Task: estimate the MS-PBEl result for Ge₂Sn₂S₃Se (R3m, #160) (remark: doubtful).
Answer: direction-averaged hole mass mh (harmonic mean) 0.379 mₑ

Task: estimate the DFT (r2SCAN) result for MgZnO₂ (P3m1, #156) (+1.5% uniaxial strain parallel to [0001]).
Answer: a-axis length 3.248 Å, c lattice constant 5.207 Å, density 4.249 g/cm^3, mean NN distance 1.974 Å, shortest Zn–neighbor distance in the first coordination shell 1.985 Å and d_max from Zn to its first coordination shell 1.988 Å

Q: What does DFT (r2SCAN) give for AgSnF₆ (P1̄, #2)?
A: The mean density of states in a window of roughly ±0.2 eV centred on EF is 0.611 states/eV per atom.

Q: What does DFT (LDA) give for ZnSiO₃ (Pm3̄m, #221)?
A: The formation energy is -2.12 eV/atom.
Measurements on ZnSiO3 (phase not stated) find a formation enthalpy of -1232 kJ/mol, or -2.554 eV/atom (298 K).